LaInO$_3$ in its perovskite form (Pnma (No. 62), relaxed to zero stress) was studied in r2SCAN+rVV10 (remark: not checked against measurements), where its effective co-ordination number of indium equals 6, its maximum displacement d$_{max}$ of In from its ideal site equals 0.00 angstrom and its maximum displacement d$_{max}$ of O from its ideal site equals 0.70 angstrom.